{"compound": "Bi2S2Te", "space_group": "#139", "system": "pressurized to 2 GPa", "method": "SevenNet-0 (machine-learned potential)", "remark": "doubtful: it relaxed to a cell whose proportions differ from the given one's by over 8%", "volume per atom [Å³ per atom]": 26.5}
{"compound": "ordered CdS0.2Se0.8", "space_group": "#119", "method": "PET-OMAD-S (machine-learned potential)", "volume per atom [Å³ per atom]": 27.4}
{"compound": "NbP (niobium phosphide)", "space_group": "#225", "method": "PBE", "volume per atom [Å³ per atom]": 16.4}
{"compound": "Cu3BiPAs2", "space_group": "#187", "method": "PET-MAD-S 1.6 (machine-learned potential)", "volume per atom [Å³ per atom]": 24.4}